DFT results

r²SCAN gives B-doped Σ9 (221)[1-10] symmetric tilt grain boundary of fcc Cu (one solute atom per 0.77 nm²) (remark: not checked against measurements) a free surface segregation energy of an interstitial solute relative to bulk Cu, solute left in place on cleaving (< 0 when bound) of -0.66 eV.